First-principles data

* InP, temperature: 600, bands: hse06, carriers: holes, doping: 19: r²SCAN's bands fitted to HSE06's (without spin-orbit coupling) band gap of the bands used, in HSE06 1.37 eV